Computed values

Pt2PdCoO6 (Cmmm), at 600 K
functional: r²SCAN+U
cubic anharmonic force as a percentage of the harmonic force at classical thermal displacements: 16
4ph percentage of the scattering rate of heat-carrying modes: 15
percentage of lattice thermal conductivity from wave-like tunnelling: 2